compound & symmetry & case & theory & remark & result \\
\hline
Zn atom inserted into amorphous SrTiO$_{3}$ & - & average of the lowest-energy sites of the cells & r2SCAN+rVV10 on r2SCAN geometries & not checked against measurements; a learned potential made the glass; a charge between them is left out, as it didn't stay on the guest & transition level above valence band (+2/0) 3.04 eV \\
Bi3SbTe6 & R-3m & interstitial As, an ordered alloy & DD-RSH-CAM & a lower state may be missing; spin-orbit coupling matters here, and is left out; this method missed its lab check & transition level above valence band (+3/+1) 0.31 eV; transition level below conduction band (+3/+1) 0.25 eV; transition level above valence band (+1/-1) 0.34 eV; transition level below conduction band (+1/-1) 0.22 eV \\
monoclinic gallium sesquioxide & - & cadmium-on-gallium substitution, lowest-energy structure taken separately for each charge & DD-r2SCAN & not checked against measurements & transition level above valence band (+1/0) 1.26 eV; pressure coefficient of the transition level's height above the valence band (+1/0) -4 meV/GPa; pressure coefficient of the transition level's depth below the conduction band (+1/0) 49 meV/GPa \\
luzonite Ga3AlAs4 & P-43m & Ba on Ga's site, an ordered alloy & DD-RSH-CAM & this method missed its lab check & transition level above valence band (+1/0) 0.28 eV; transition level below conduction band (+1/0) 1.61 eV; transition level above valence band (0/-1) 0.74 eV; transition level below conduction band (0/-1) 1.15 eV \\
germanium & - & substitutional palladium impurity, N↑ − N↓ equivalent to 1 μB at q = -1 and 0 μB at q = -2 & r2SCAN & the spin is unsure; one charge would lose its carrier to a band; this method missed its lab check & transition level above valence band (-1/-2) 0.54 eV; transition level below conduction band (-1/-2) -0.09 eV \\
C on an outer site of N in free-standing monolayer WSi2N4 & - & - & rev-vdW-DF2 & a shallow level, mostly set by the cell's size; depends on the cell's size; such values missed their lab check & transition level above valence band (0/-1) 0.39 eV; transition level below conduction band (0/-1) 1.69 eV; transition level relative to the vacuum level (0/-1) -4.96 eV \\
HfZrO4 & P21 & Sr on Hf's site, an ordered alloy & HSE06 & the host's gap may be too narrow & transition level above valence band (0/-2) 1.22 eV; transition level below conduction band (0/-2) 4.51 eV \\
monoclinic Al$_{7}$BN$_{8}$ & Cm, #8 & argon at an interstitial site, atomically ordered alloy & DD-RSH-CAM & the carriers may be the host's own; a lower state may be missing; this method missed its lab check & transition level above valence band (0/-1) 4.31 eV; transition level below conduction band (0/-1) 1.58 eV; transition level above valence band (-1/-2) 4.63 eV; transition level below conduction band (-1/-2) 1.27 eV \\